1. zinc-blende indium(III) phosphide, Mn substitutional on In (Mn(In)), charge -1, spin 5/2, about Td symmetry, nucleus: P with 4 In at 2.55 to 2.57 Å, 4.89 Å from the atom with the most spin, mean of 12 alike: DD-PBE0 on HSE06 geometries net spin on the atom (in its Voronoi cell) 0.001 electrons
2. perovskite-phase KNbO3, biaxially strained (110) film, ε = +2%, Cm structure, pseudocubic axes a_pc ≤ b_pc: r2SCAN+rVV10 (remark: not checked against measurements; functionals give different space groups; one mode may be slightly unstable; from finite fields, so perhaps 2-3% low) optical permittivity along a 4.86, optical permittivity along b 4.86, optical permittivity along c 4.58
3. a-InGaO (In:Ga = 1:5), O atom (bonded to 2 In and 2 Ga; 2.95 Å from the defect) at interstitial H (charge +1; as a hydroxyl; nearest metals Ga at 2.4 Å, Ga at 2.6 Å, Ga at 2.7 Å, In at 2.8 Å and In at 2.9 Å): HSE06 on r2SCAN geometries (remark: such values missed their lab check; a learned potential made the glass; the sign means little, as η is near 1) quadrupole coupling C_Q of ¹⁷O 1.92 MHz
4. β-Si3N4(0001) with surface densities of 6.0 nm⁻² for NH2 and 6.0 nm⁻² for NH, band of the Hf-N stretch of NH2 bonded to Hf (mixed with the rock of NH2 bonded to Hf and Si; one mode per cell) at the reacting site after the step N-HfCl3* + NH3 → N-HfCl2(NH2)* + HCl (earlier: HfCl4 binds at N-H and loses Cl as HCl), cell area 1.5 nm²: rev-vdW-DF2 (remark: the product may have lower forms) mean length of the stretching bonds 2.119 Å
5. amorphous In-Ga-Zn-O (In:Ga:Zn = 1:3:2), O atom (bonded to 3 Ga; 2.86 Å from the defect) at interstitial H (charge +1; as a hydroxyl; nearest metals Ga at 2.4 Å, In at 2.5 Å, In at 2.5 Å, Zn at 2.7 Å and Ga at 2.9 Å): HSE06 on r2SCAN geometries (remark: such values missed their lab check; a learned potential made the glass) quadrupole coupling C_Q of ¹⁷O 6.06 MHz
6. perovskite SrZrO3 with 1 In for Zr and 1 Ta for Zr in 8 formula units, lowest arrangement found, stress-free, space group P-1: r2SCAN+rVV10 (remark: not checked against measurements) effective coordination number of Zr 6, largest displacement of Zr from its ideal site 0.00 Å, mean bond length of Ta 1.996 Å, shortest bond of Ta 1.964 Å, effective coordination number of Ta 6, largest displacement of Ta from its ideal site 0.00 Å
7. P on Si's site with added H near the interface of HfO2 on Si(001), 8.5 Å into the Si from interface 1, the upper (001) face of Si against HfO2: HISS (remark: one site in one model; a metastable level in HSE06; the passivant doesn't stay bonded at the defect; the same calculation in HSE06 missed its lab check) transition level above valence band of Si (+2/+1) 0.58 eV, transition level above valence band of Si (+1/0) 0.43 eV
8. O interstitial in amorphous In-Ga-Zn-O (In:Ga:Zn = 2:3:1), site adopting a peroxide structure at charge 0, where one O sits 1.90 Å from Ga and 2.16 Å from In, and the other 1.94 Å from Ga and 2.18 Å from Zn, electron chemical potential at the CBM, energies relative to ½O2: r2SCAN (remark: a learned potential made the glass; not checked against measurements, and a related check on crystals missed; one site in one model; includes a lasting rearrangement of the glass) formation energy (charge -2) -1.76 eV
9. bare Mo(110), band of the rock of CH3 bonded to N (the 2nd highest in wavenumber of 4 such; one mode per cell) at the reacting site before the step NMe2* → NMe* + CH3* (earlier: NMe2 is adsorbed alone), 1.1 nm² cell: rev-vdW-DF2 (remark: not checked against measurements) infrared intensity (per cell, field normal to the surface) 0.0 km/mol
10. monoclinic hafnium dioxide, Ti–vacancy complex (Ti(Hf)–V(O)), O site with 3 Hf ligands, mean bond length 2.08 Å, net spin moment 1 μB when the charge is +1 and 2 μB when it is 0: DD-r2SCAN (remark: such values missed their lab check) relaxation energy (charge +1, from the geometry of charge 0) 1.10 eV, Huang Rhys factor (charge +1, from the geometry of charge 0) 30, effective phonon energy (charge +1, along the +1/0 configuration coordinate) 30 meV, relaxation energy (charge 0, from the geometry of charge +1) 1.10 eV, Huang Rhys factor (charge 0, from the geometry of charge +1) 30, effective phonon energy (charge 0, along the +1/0 configuration coordinate) 30 meV
11. gaseous GeMeI3, name: triiodo(methyl)germane: G0W0@ωB97X-D3(BJ)//ωB97X-D3(BJ) (remark: not checked against measurements) binding energy of occupied level 9 (counted from the highest, with levels of like energy grouped) 21.2 eV, binding energy of occupied level 10 (counted from the highest, with levels of like energy grouped) 22.3 eV, binding energy of occupied level 11 (counted from the highest, with levels of like energy grouped) 23.3 eV
12. amorphous In-Zn oxide (In:Zn = 1:3), O atom (bonded to 4 Zn at 1.91 to 2.02 Å), defect-free, quenched sample 5: LAK on r2SCAN geometries (remark: such values missed their lab check; a learned potential made the glass) quadrupole coupling C_Q of ¹⁷O -1.65 MHz
13. perovskite SrZrO3 with 2 Sn for Zr in 8 formula units, one quasi-random cell, stress-free, space group P21/m: PBEsol (remark: not checked against measurements) lowest zone-center optical phonon (40-atom cell, no LO-TO splitting) 69 cm-1, highest zone-center optical phonon (40-atom cell, no LO-TO splitting) 774 cm-1
14. a-InGaO (In:Ga = 1:1), O atom (of a hydroxyl; neighbours Ga at 1.87 Å (which has 4 O), In at 2.16 Å (5 O); H at 0.996 Å; 1.0 Å from the defect) at interstitial H (charge +1; as a hydroxyl; nearest metals Ga at 2.3 Å, Ga at 2.5 Å, In at 2.7 Å, In at 2.8 Å and Ga at 3.3 Å): HSE06 on r2SCAN geometries (remark: such values missed their lab check; a learned potential made the glass; includes a lasting rearrangement of the glass) quadrupole coupling C_Q of ¹⁷O 6.41 MHz, field-gradient asymmetry η 0.27
15. shorted capacitor of tetragonal (P4mm) PbTiO3 (001) on SrO-ended SrRuO3(001) and under Ag(001), TiO2-ended film 17 cation planes thick, cubic perovskite SrRuO3 and fcc Ag in-plane matched to the film, abrupt single-domain, polarization pointing down: PBEsol on r2SCAN+rVV10 geometries (remark: the same calculation in HSE06 missed its lab check; the top electrode is strained by up to 5.0%; sensitive to the k-mesh; carriers spilled into the film in r2SCAN+rVV10, so barriers and fields reflect a pinned band edge, not the interface) electron barrier (interface that the polarization points away from) 0.75 eV, electron barrier (interface that the polarization points toward) -0.37 eV, hole barrier (interface that the polarization points away from) 0.88 eV, hole barrier (interface that the polarization points toward) 2.00 eV
16. individual Ag adatom on Au(111) at +3% (tensile) in-plane biaxial strain: transition-state theory on PBEsol with r2SCAN+rVV10's prefactor (remark: not checked against measurements) rate per path of hopping in the easiest direction (25 °C) 2.6e+10 s⁻¹, rate per path of hopping in the easiest direction (100 °C) 6.2e+10 s⁻¹
17. intermediate of the gas-phase ligand exchange Sc(Me-amd)Cp2 + AlCl3 → ScCp2Cl + Al(Me-amd)Cl2, singlet, with both the old and the new bonds; Me-amd: N,N'-dimethylacetamidinate: ωB97X-D3(BJ) entropy at 298 K and 1 bar relative to the separated reactants -223.4 J/(mol K), total Hirshfeld charge on the first reactant's atoms 0.18 e
18. single Sb adatom on TiN(111) with 1 ML of F occupying the sites of the next N layer, unreacted with the surface: PBEsol (remark: the same calculation in r2SCAN+rVV10 missed its lab check; rests on an intact structure that is metastable against reacting with the surface; an idealized termination) binding energy against the free atom (positive if bound) 0.02 eV
19. tantalum nitride (Ta4N5) (I4/m, #87), Hf interstitial (Hf(i)): RPBE on r2SCAN geometries (remark: not checked against measurements; it pushes an atom of Ta off its site) solution energy (against bulk Hf) -0.38 eV
20. quartz-type germanium oxide, Hf substitutional on Ge (Hf(Ge)), charge +1, spin 1/2, about C1 symmetry, nucleus: Ge with 4 O at 1.73 to 1.76 Å, 3.59 Å from the atom with the most spin: r2SCAN on HSE06 geometries (remark: the isotropic part lacks core polarization) isotropic ⁷³Ge hyperfine coupling a 1.70 MHz, axial ⁷³Ge hyperfine coupling b (A∥ = a + 2b) -0.06 MHz
21. a-GaZnO (Ga:Zn = 2:1), O atom (bonded to 3 Ga; 2.96 Å from the defect) at interstitial H (charge +1; as a hydroxyl; nearest metals Ga at 2.4 Å, Ga at 2.4 Å, Ga at 2.6 Å, Ga at 2.9 Å and Ga at 2.9 Å): LAK on r2SCAN geometries (remark: such values missed their lab check; a learned potential made the glass; includes a lasting rearrangement of the glass) quadrupole coupling C_Q of ¹⁷O 5.19 MHz
22. Ru(0001) with 0.25 ML of O in hcp hollows, (2×2), band of the umbrella of CH3 bonded to Pt (the higher in wavenumber of 2 such; one mode per cell) at the reacting site after the step Pt(MeCp)Me3 → C9H15Pt* + H* (Pt(MeCp)Me3 dissociates at a C-H bond of the ring's methyl), cell area 1.0 nm²: PBEsol (remark: such values missed their lab check in r2SCAN+rVV10; the product may have lower forms) harmonic wavenumber 1225 cm-1
23. amorphous In-Zn oxide (In:Zn = 1:1), O atom (bonded to 1 In and 2 Zn; 3.85 Å from the defect) at an O vacancy with one H 3.6 Å away (charge -1; as H on metal; the missing O was bonded to 1 In and 3 Zn; the metals nearest to the vacant site are In at 2.0 Å, Zn at 2.1 Å, In at 2.4 Å, In at 2.6 Å and Zn at 3.1 Å): HSE06 on r2SCAN geometries (remark: such values missed their lab check; a learned potential made the glass; it may ionize in a larger cell; metals trap two of the electrons, and in HSE06 such forms are almost never as stable as charge +1) quadrupole coupling C_Q of ¹⁷O 2.29 MHz
24. (101) surface of α-cristobalite SiO2 with 4.9 Q³ silanols per nm², reaction O-Zr(C5H5)(NMe2)2* + NH3 → O-Zr(NH2)(NMe2)2* + CpH (co-reactant's ligand exchange; following O-H* + ZrCp(NMe2)3 → O-Zr(C5H5)(NMe2)2* + HNMe2; the grafted Zr is bonded to one O of the surface), 1.63 nm² supercell: transition-state theory on rev-vdW-DF2//r2SCAN+rVV10 (remark: r2SCAN+rVV10 missed its lab check on barriers; a barrierless path may exist; a higher saddle may lie on the way; the products lie above the transition state) log10 of the rate of crossing the barrier in s⁻¹ (from the gas at 1 Torr, per free site, 100 °C) -7.8, log10 of the rate of crossing the barrier in s⁻¹ (from the gas at 1 Torr, per free site, 200 °C) -5.5, log10 of the rate of crossing the barrier in s⁻¹ (from the gas at 1 Torr, per free site, 300 °C) -4.0, log10 of the rate of crossing the barrier in s⁻¹ (from the gas at 1 Torr, per free site, 400 °C) -2.9, log10 of the rate constant of crossing the barrier in s⁻¹ (from the adsorbed state, 100 °C) -5.2, log10 of the rate constant of crossing the barrier in s⁻¹ (from the adsorbed state, 200 °C) -1.3
25. zirconium orthosilicate (I41/amd, #141), N–N complex (N(O)–N(O)), charge +1, spin 1/2, about C1 symmetry, nucleus: N with 1 N at 1.36 Å, 1 Si at 1.78 Å and 1 Zr at 2.16 Å, part of the defect and with the most spin: r2SCAN on HSE06 geometries (remark: a lower, rearranged state exists) quadrupole coupling eQVzz/h of ¹⁴N -4.05 MHz, net spin on the atom (in its Voronoi cell) 0.586 electrons
26. 4H-SiC (P63mc), Ge on Si's site next to O on C's site, 4H polytype, charge +1, spin 1/2, on the hexagonal site of C and the quasi-cubic site of Si, about Cs symmetry, nucleus: O with 3 Si at 1.83 to 1.85 Å, part of the defect, 2.56 Å from the atom with the most spin: DD-PBE0 on HSE06 geometries isotropic ¹⁷O hyperfine coupling a -190 MHz, axial ¹⁷O hyperfine coupling b (A∥ = a + 2b) -11.7 MHz, quadrupole coupling eQVzz/h of ¹⁷O 6.21 MHz, net spin on the atom (in its Voronoi cell) 0.119 electrons
27. Pt ad-cluster of 4 atoms on Rh(111), best structure from the search, no reaction with the substrate: r2SCAN+rVV10 (remark: this method missed its lab check; a larger cell may hold a lower, longer shape; the program warned about an electronic state; the slab's magnetism may be an artefact) binding energy per atom against isolated adatoms (positive if bound) 0.46 eV, energy to detach one atom as an isolated adatom 0.48 eV, energy per atom relative to the bulk metal 0.70 eV, binding energy per atom against free atoms (positive if bound) 5.41 eV, energy to split into adsorbed clusters of 2 and 2 atoms 0.99 eV
28. silicon nitride wet-etch step in which water, aided by NH3, cleaves the Si-N bond of the model cluster Si(NH2)F2-NHSiH3 in aqueous solution, associative pathway, 3 additional explicit waters, etchant concentration 1 mol/L: r2SCAN-D4/SMD//B3LYP-D4 (remark: this method missed its lab check; the change with temperature is unreliable; ωB97M-V's Si-N barriers are far below those from measured etch rates) log10 of the Eyring rate per bond in s⁻¹ (80 °C, 1 mol/L of etchant) 5.5
29. the reaction Ni(CH2CHCH2)(Cp)* → Ni(CH2CHCH2)* + (Cp)* on Al/Ni-terminated NiAl(110) precovered with 2.1 CH3CH(CH2)CH3 per nm², 0.94 nm² cell: harmonic transition-state theory on optB88-vdW//rev-vdW-DF2 (remark: the same calculation in rev-vdW-DF2 missed its lab check on clean surfaces' barriers; DFT didn't follow the whole path; may be too fast, as any rise to the separated fragments isn't counted) log10 of the forward rate constant in s⁻¹ (200 °C) 4.1, log10 of the forward rate constant in s⁻¹ (300 °C) 5.6, log10 of the forward rate constant in s⁻¹ (400 °C) 6.7, log10 of the reaction probability per collision from the gas (300 °C, if the layer doesn't block it) -4.1
30. missing Si atom near the interface of SiO2 with Si(001) (model 3), on the Si side, 4.9 Å from interface 1, site with 4 Si nearest neighbors, Fermi level at the Si valence band maximum, Si reservoir: r2SCAN (remark: one site in one model; a nearby site is lower; a lower state of another sort isn't counted; a broken-symmetry spin state; not checked against measurements) formation energy (charge 0) 3.56 eV
31. H-decorated O vacancy near the interface of amorphous HfO2 on amorphous SiO2, distance from interface 1 into the amorphous SiO2: 0.8 Å: r2SCAN (remark: one site in one model; shallow levels aren't counted; the passivant doesn't stay bonded at the defect; includes a wider rearrangement of the stack) stable charge with the Fermi level at the VBM of amorphous HfO2 3 e, stable charge with the Fermi level at the CBM of amorphous HfO2 -1 e
32. AlN(10-10), with one OH on each top Al and one H on each top N, etch step *Al + *NH + HF(g) + HF(g) → *Al-F + *NH-H + HF(g) (HF splitting its H-F bond over Al and NH, with a second HF as the proton's relay), 0.93 nm² cell: r2SCAN+rVV10 (remark: not checked against measurements; the surface is metastable, as it has a lower form) co-adsorption energy of both molecules before reaction (negative if bound) -1.62 eV